Computed values

TbPdIn in No. 189 was studied in r2SCAN+rVV10, where its density equals 9.81 g/cm³, its energy above competing phases equals -40 meV/atom and its states at Fermi level equals 0.82 per eV per atom.
Within r²SCAN, C11b Hf$_2$Cu is found to have a density of 12.56 g/cm³, an energy above competing phases of -41 meV/atom, a cohesive energy of 5.69 eV/atom and a states at Fermi level of 0.47 per eV per atom.
Within r2SCAN+rVV10, Hf$_2$CoIn in No. 225 is found to have a density of 11.85 g/cm³, an energy above competing phases of 172 meV/atom, a cohesive energy of 5.44 eV/atom and a states at Fermi level of 0.10 per eV per atom.
Within HSEsol, Ca$_8$Y$_7$Bi$_8$RhSe$_{32}$ in No. 12 is found to have a density of 5.64 g/cm³ and an energy above competing phases of 59 meV/atom.
Ho$_8$CoCu$_8$Pb$_7$ in No. 42 was studied in PBEsol, where its density equals 11.10 g/cm³, its energy above competing phases equals 92 meV/atom and its states at Fermi level equals 0.47 per eV per atom.
Within r2SCANh, Ti$_2$SiN in No. 194 is found to have a density of 4.73 g/cm³ and an energy above competing phases of 62 meV/atom.
Within r²SCAN, Ca3In2O6 in Pmc21 is found to have a density of 5.08 g/cm³, an energy above competing phases of 30 meV/atom and a cohesive energy of 5.14 eV/atom.
Within r²SCAN, Sc$_{12}$Ni$_6$Sn in No. 204 is found to have a density of 4.57 g/cm³, an energy above competing phases of 10 meV/atom, a cohesive energy of 4.60 eV/atom and a states at Fermi level of 1.07 per eV per atom.
Sr$_{24}$Ca$_7$SnO$_{32}$ in No. 160 was studied in PBE0, where its density equals 4.74 g/cm³ and its energy above competing phases equals 47 meV/atom.
Pb11BeSn4Te16 in P1 was studied in HSEsol, where its density equals 7.60 g/cm³ and its energy above competing phases equals 37 meV/atom.
hexagonal close-packed zinc was studied in r²SCAN, where its density equals 7.57 g/cm³, its energy above competing phases equals 0 meV/atom, its cohesive energy equals 1.47 eV/atom and its states at Fermi level equals 0.18 per eV per atom. In the lab, Zn (P63/mmc) shows a density of 7.13 g/cm³ (distorted hcp) and a cohesive energy of 1.35 eV per atom (hcp, 0 K).
Within r2SCANh, Cu$_4$ScAl$_3$(SO$_4$)$_8$ in No. 12 is found to have a density of 3.07 g/cm³ and an energy above competing phases of 48 meV/atom.
Within r²SCAN, CuZn$_8$Ta$_{15}$N$_{32}$ in No. 1 is found to have a density of 9.40 g/cm³ and a cohesive energy of 6.00 eV/atom.
Within r²SCAN, Ca$_3$Pd$_2$Zn$_2$P$_4$ in No. 164 is found to have a density of 4.54 g/cm³, an energy above competing phases of 14 meV/atom, a cohesive energy of 3.80 eV/atom and a states at Fermi level of 0.27 per eV per atom.
Within r²SCAN, InGaO$_2$ in No. 46 is found to have a density of 6.13 g/cm³, an energy above competing phases of 155 meV/atom and a cohesive energy of 4.27 eV/atom.
moganite (silicon dioxide) in No. 15 was studied in r²SCAN, where its density equals 2.64 g/cm³, its energy above competing phases equals -427 meV/atom and its cohesive energy equals 6.44 eV/atom. Experimentally, SiO2 (amorphous, fused quartz glass) has a density of 2.2 g/cm³ (293 K). Experimentally, SiO2 (α-quartz, P3121) has a cohesive energy of 6.3861 eV per atom (0 K).
Within r2SCANh, Lu$_8$Bi$_7$NbO$_{32}$ in No. 5 is found to have a density of 9.68 g/cm³ and an energy above competing phases of 4 meV/atom.
barium hexafluorostannate in No. 148 was studied in r²SCAN, where its density equals 5.25 g/cm³, its energy above competing phases equals -105 meV/atom and its cohesive energy equals 4.69 eV/atom.
LiBeSb in No. 186 was studied in r2SCAN+rVV10, where its density equals 4.53 g/cm³, its energy above competing phases equals 13 meV/atom and its cohesive energy equals 3.09 eV/atom.
Within r²SCAN, Tm7Ta8MnC16 in P-1 (no spin) is found to have a density of 12.05 g/cm³ and a states at Fermi level of 0.438 per eV per atom.
Within r²SCAN, U$_2$PtAl$_3$ in No. 194 is found to have a density of 11.17 g/cm³, an energy above competing phases of -22 meV/atom, a cohesive energy of 5.16 eV/atom and a states at Fermi level of 0.90 per eV per atom.
ScTa$_3$O$_9$ in No. 11 was studied in r2SCAN+rVV10, where its density equals 8.06 g/cm³, its energy above competing phases equals 41 meV/atom and its cohesive energy equals 7.50 eV/atom.
gadolinium gallium garnet in No. 230 was studied in HSE06, where its density equals 7.09 g/cm³ and its energy above competing phases equals -50 meV/atom. Experiment gives Gd3Ga5O12 (Ia-3d) a density of 7.05 g/cm³ (garnet, from specific gravity).
Within r2SCAN+U, Ba$_5$Gd$_8$Co$_4$O$_{21}$ in No. 87 is found to have a density of 7.51 g/cm³ and an energy above competing phases of -9 meV/atom.
Within HSE06, CaZrP$_2$ in No. 166 is found to have a density of 3.79 g/cm³ and an energy above competing phases of -39 meV/atom.
PdSn7W8O32 in C2 was studied in r²SCAN, where its density equals 7.37 g/cm³, its energy above competing phases equals 91 meV/atom and its cohesive energy equals 5.74 eV/atom.
NiRh$_3$Al$_4$ in No. 123 was studied in r²SCAN, where its density equals 7.67 g/cm³, its energy above competing phases equals 13 meV/atom, its cohesive energy equals 5.45 eV/atom and its states at Fermi level equals 0.38 per eV per atom.
Ta2AuAl3 in P63/mmc was studied in r²SCAN, where its density equals 11.24 g/cm³, its energy above competing phases equals -39 meV/atom, its cohesive energy equals 5.45 eV/atom and its states at Fermi level equals 0.21 per eV per atom.
Ca$_3$SnSe$_4$ in No. 166 was studied in r2SCAN+rVV10, where its density equals 4.38 g/cm³, its energy above competing phases equals 36 meV/atom and its cohesive energy equals 4.45 eV/atom.
YZrMn$_4$Ge$_4$ in No. 123 was studied in r²SCAN, where its density equals 6.66 g/cm³, its energy above competing phases equals 58 meV/atom, its cohesive energy equals 4.31 eV/atom and its states at Fermi level equals 0.49 per eV per atom.
Within r2SCAN+D4, NbSeS in No. 164 is found to have a density of 5.31 g/cm³, an energy above competing phases of 9 meV/atom and a states at Fermi level of 0.39 per eV per atom.
Within r²SCAN, tantalum digermanide in No. 180 (spin-unpolarized) is found to have a density of 11.26 g/cm³, a cohesive energy of 5.44 eV/atom and a states at Fermi level of 0.39 per eV per atom. Measurements on TaGe2 (CrSi2 type, P6222) find a density of 11.392 g/cm³ (X-ray density).